- clean (0001) surface of ruthenium, reaction Ru(tmm)(CO)3 → Ru(tmm)(CO)2* + CO* (Ru(tmm)(CO)3 = tricarbonyl(trimethylenemethane)ruthenium) at a full inhibitor layer of methanesulfonic acid (bound by MeSO3H → CH3SO3* + ½ H2; 5.7 per nm²), less one molecule per cell,, 1.57 nm² supercell, gas pressure 10 Pa: transition-state theory on optB88-vdW//r2SCAN+rVV10 (remark: not checked against measurements; a structure isn't fully relaxed; a surface atom is drawn up, over an unknown barrier; from a constrained structure, not a true saddle; the final products' energy is unknown; the inhibitors move aside, over an unknown barrier; with estimated vibrations) log10 of the net rate per site in s⁻¹, ignoring competing reactions (150 °C) -35.8, log10 of the net rate per site in s⁻¹, ignoring competing reactions (250 °C) -29.2, log10 of the net rate per site in s⁻¹, ignoring competing reactions (350 °C) -24.7
- a-TiO$_2$ with an OH site density of 4.1 sites/nm², reaction Ru(tmm)(CO)3 → Ru(tmm)(CO)2* + CO (Ru(tmm)(CO)3 = tricarbonyl(trimethylenemethane)ruthenium) at a full inhibitor layer of bis(dimethylamino)dimethylsilane (bound by SiMe2(NMe2)2 + H* → SiC4H12N* + C2H7N; 2.0 per nm²), less one molecule per cell,, 1.46 nm² supercell, gas pressure 10 Pa: transition-state theory on optB88-vdW//r2SCAN+rVV10 (remark: not checked against measurements; one patch of a glass that a learned potential made; with estimated vibrations) log10 of the net rate per site in s⁻¹, ignoring competing reactions (150 °C) -9.8, log10 of the net rate per site in s⁻¹, ignoring competing reactions (250 °C) -8.1, log10 of the net rate per site in s⁻¹, ignoring competing reactions (350 °C) -6.9
- clean a-HfO$_2$ surface, reaction Hf(NEtMe)4 → Hf(NEtMe)3* + NEtMe* (Hf(NEtMe)4 = tetrakis(ethylmethylamido)hafnium), 1.19 nm² supercell, gas pressure 10 Pa: transition-state theory on ωB97M-V//r2SCAN+rVV10 (remark: r2SCAN+rVV10 missed its lab check on sticking probabilities; crowded by its periodic images; one patch of a glass that a learned potential made; the adsorbed molecule has a nearly broken bond) log10 of the net rate per site in s⁻¹, ignoring competing reactions (150 °C) 4.1, log10 of the net rate per site in s⁻¹, ignoring competing reactions (250 °C) 4.1, log10 of the net rate per site in s⁻¹, ignoring competing reactions (350 °C) 4.0, log10 of the net rate per site in s⁻¹, ignoring competing reactions (450 °C) 4.0
- a-Si$_3$N$_4$ with 4.3 NH$_2$/nm² and 4.3 NH/nm², reaction Mo(CO)6 → MoC6O6(NH2)* (in which the surface's Si-N bond parts, with what it took from the surface in brackets) at a full inhibitor layer of butylamine (bound by BuNH2 → C4H11N*; 1.7 per nm²), less one molecule per cell,, 1.16 nm² supercell, gas pressure 10 Pa: transition-state theory on rev-vdW-DF2//r2SCAN+rVV10 (remark: not checked against measurements; its edge-sharing tetrahedra may be unusually reactive; one patch of a glass that a learned potential made; the slab has a lower form; with estimated vibrations) log10 of the net rate per site in s⁻¹, ignoring competing reactions (150 °C) -10.3, log10 of the net rate per site in s⁻¹, ignoring competing reactions (250 °C) -8.7, log10 of the net rate per site in s⁻¹, ignoring competing reactions (350 °C) -8.2
- bare W(110), reaction Mo(NtBu)2(NMe2)2 → Mo(NtBu)(NMe2)2* + NtBu* (Mo(NtBu)2(NMe2)2 = bis(tert-butylimido)bis(dimethylamido)molybdenum) at a full inhibitor layer of acetic acid (bound by AcOH → C2H3O2* + ½ H2; 7.4 per nm²), 1.48 nm² cell, gas at 10 Pa: transition-state theory on rev-vdW-DF2//r2SCAN+rVV10 (remark: not checked against measurements; a surface atom is drawn up, over an unknown barrier; from a constrained structure, not a true saddle; the final products' energy is unknown; with estimated vibrations) log10 of the net rate per site in s⁻¹, ignoring competing reactions (150 °C) -99.0, log10 of the net rate per site in s⁻¹, ignoring competing reactions (250 °C) -81.4, log10 of the net rate per site in s⁻¹, ignoring competing reactions (350 °C) -69.4
- a-SiO$_2$ with an OH site density of 4.1 sites/nm², reaction [C2H3O2]* + Hf(OtBu)4 → OtBu* + [C2H3O2]Hf(OtBu)3 (Hf(OtBu)4 = tetrakis(tert-butoxo)hafnium) at a full inhibitor layer of acetic acid (bound by AcOH + OH* → C2H3O2* + H2O; 3.4 per nm²), 1.45 nm² supercell, gas pressure 10 Pa: transition-state theory on ωB97M-V//r2SCAN+rVV10 (remark: not checked against measurements; an unconfirmed saddle; one patch of a glass that a learned potential made; the slab has a lower form; with estimated vibrations) log10 of the net rate per site in s⁻¹, ignoring competing reactions (150 °C) -2.5, log10 of the net rate per site in s⁻¹, ignoring competing reactions (250 °C) -3.1, log10 of the net rate per site in s⁻¹, ignoring competing reactions (350 °C) -3.6
- bare TiN(100), reaction RuCp2 → C10H9Ru* + H* (by C-H scission, on the surface's metal atoms; RuCp2 = bis(cyclopentadienyl)ruthenium) at a full inhibitor layer of pyridine (bound by pyridine → C5H4N* + ½ H2; 4.5 per nm²), less one molecule per cell,, 1.78 nm² cell, gas at 10 Pa: transition-state theory on optB88-vdW//r2SCAN+rVV10 (remark: not checked against measurements; a higher saddle may lie on the way; assumes that the H is carried off; from a constrained structure, not a true saddle; other bonds change too; the inhibitors move aside, over an unknown barrier; with estimated vibrations) log10 of the net rate per site in s⁻¹, ignoring competing reactions (150 °C) -31.2, log10 of the net rate per site in s⁻¹, ignoring competing reactions (250 °C) -25.2, log10 of the net rate per site in s⁻¹, ignoring competing reactions (350 °C) -21.1
- clean (100) surface of copper, reaction HfCl4 → HfCl3* + Cl* at a full inhibitor layer of (dimethylamino)trimethylsilane (bound by SiMe3(NMe2) → SiC5H14N* + ½ H2; 2.0 per nm²), 1.01 nm² supercell, gas pressure 10 Pa: transition-state theory on rev-vdW-DF2//r2SCAN+rVV10 (remark: not checked against measurements; from a constrained structure, not a true saddle; the inhibitors move aside, over an unknown barrier; the product can fall back, so it assumes a further step that takes 1 s; the top may be a constrained point on the way into the layer; with estimated vibrations) log10 of the net rate per site in s⁻¹, ignoring competing reactions (150 °C) -4.9, log10 of the net rate per site in s⁻¹, ignoring competing reactions (250 °C) -6.2, log10 of the net rate per site in s⁻¹, ignoring competing reactions (350 °C) -7.1
- amorphous Al2O3 with 7.2 OH per nm², reaction CH3O3S* + H2 → MeSO3H + H* at a full inhibitor layer of methanesulfonic acid (bound by MeSO3H + OH* → CH3SO3* + H2O; 3.6 per nm²), 1.11 nm² cell, gas at 10 Pa: transition-state theory on r2SCAN+rVV10 (remark: this method missed its lab check on layers' densities and losses; a lower path may exist; one patch of a glass that a learned potential made; the loss may only thin the layer; the reference surface relaxed to a lower form; the slab has a lower form) log10 of the net rate per site in s⁻¹, ignoring competing reactions (150 °C) -24.9, log10 of the net rate per site in s⁻¹, ignoring competing reactions (250 °C) -18.7, log10 of the net rate per site in s⁻¹, ignoring competing reactions (350 °C) -14.7, log10 of the net rate per site in s⁻¹, ignoring competing reactions (450 °C) -12.1
- bare Mo(110), reaction MeSH → CH3S* + H* (MeSH = methanethiol), 1.12 nm² cell, gas at 10 Pa: transition-state theory on rev-vdW-DF2//r2SCAN+rVV10 (remark: this method missed its lab check on sticking probabilities; an upper limit; no saddle was found) log10 of the net rate per site in s⁻¹, ignoring competing reactions (150 °C) 4.6, log10 of the net rate per site in s⁻¹, ignoring competing reactions (250 °C) 4.5, log10 of the net rate per site in s⁻¹, ignoring competing reactions (350 °C) 4.5, log10 of the net rate per site in s⁻¹, ignoring competing reactions (450 °C) 4.5
- m-ZrO$_2$($\bar{1}$11) hydroxylated with 4.5 bridging OH nm⁻², reaction Ru(EtCp)2 → Ru(EtCp)* + EtCp* (Ru(EtCp)2 = bis(ethylcyclopentadienyl)ruthenium), 1.33 nm² supercell, gas pressure 10 Pa: transition-state theory on optB88-vdW//r2SCAN+rVV10 (remark: r2SCAN+rVV10 missed its lab check on sticking probabilities; the product can fall back, so it assumes a further step that takes 1 s; the saddle may be that of another motion; with estimated vibrations) log10 of the net rate per site in s⁻¹, ignoring competing reactions (150 °C) -23.5, log10 of the net rate per site in s⁻¹, ignoring competing reactions (250 °C) -21.8, log10 of the net rate per site in s⁻¹, ignoring competing reactions (350 °C) -20.7, log10 of the net rate per site in s⁻¹, ignoring competing reactions (450 °C) -19.9